crystal; space group; case; method; result
iridium; Fm-3m, cubic; [1-12] step on the (110) surface, vicinal model: unreconstructed (5 3 -1), single-height steps, terrace width = 4.4 Å; PBEsol; "E_step(unrelaxed) − E_step(relaxed) per step period 36 meV; additional missing neighbours per period along the step compared with the terraces (within 3.25 Å) 1; periodicity L along the step direction 4.70 Å; step height 1.36 Å"
titanium nitride; Fm-3m, cubic; open step along [11-2] on the Ti-terminated (111) surface, unreconstructed single-layer step, (243) vicinal, 8.9 Å terraces, lowest-energy PBEsol edge termination at midway chemical potentials, least-coordinated atom Ti with 3 neighbours, 1 excess N per period relative to bulk and terraces; PBEsol; "E_step(unrelaxed) − E_step(relaxed) per step period 606 meV; additional missing neighbours per period along the step compared with the terraces (within 2.53 Å) 0.00; periodicity L along the step direction 5.16 Å; step height 2.43 Å"
tungsten disilicide; -; [1-11] step on the (110) surface, single-layer step on vicinal C11b (4 3 -1), unreconstructed, L_terrace = 13.7 Å, PBEsol third-lowest-energy termination at midpoint chemical potentials, least-coordinated W with CN 5, deficit of 1 Si atom per step period relative to stoichiometry; PBEsol; "E_step(unrelaxed) − E_step(relaxed) per step period 202 meV; additional missing neighbours per period along the step compared with the terraces (within 3.13 Å) 4; periodicity L along the step direction 4.52 Å; step height 2.27 Å"
platinum; Fm-3m, cubic; B step edge (close-packed, triangular microfacet) on the (111) face, vicinal model: unreconstructed (331), single-height steps, terrace width = 5.6 Å; PBEsol; "E_step(unrelaxed) − E_step(relaxed) per step period 205 meV; additional missing neighbours per period along the step compared with the terraces (within 3.32 Å) 2; periodicity L along the step direction 2.77 Å; step height 2.26 Å"
nickel; Fm-3m, cubic; [011] step on the (100) surface, vicinal model: unreconstructed (7 -1 1), single-height steps, terrace width = 8.6 Å; PBEsol; "E_step(unrelaxed) − E_step(relaxed) per step period 36 meV; additional missing neighbours per period along the step compared with the terraces (within 2.94 Å) 1; periodicity L along the step direction 2.45 Å; step height 1.73 Å"